When Zn₂Fe(PO₄)₂·4H₂O in P2₁/c is calculated with r2SCAN+U, the electron effective mass in a direction tilted 11 degrees from the c axis is 0.47 m_0, the me*[010] is 0.48 m_0 and the effective electron mass at 11° to the a* axis is 0.52 m_0.
When Na2IrTeO6 in R3 is calculated with r2SCAN meta-GGA, the conduction-band effective mass parallel to the ab plane is 7.4 m_0.
When YMn₂S₄ in P-1 is calculated with r2SCAN meta-GGA, the me* (3° from [100]) is 0.96 m_0, the effective electron mass at 6° to the [01−1] direction is 2.9 m_0 and the effective electron mass at 29° to the [1−1−1] direction is 7.3 m_0.
When MnW₂Se₂S₄ in Pc is calculated with r2SCAN+rVV10, the me*[010] is 1.8 m_0, the conduction-band effective mass along c is 5.7 m_0 and the effective mass of electrons normal to the (100) plane is 30 m_0.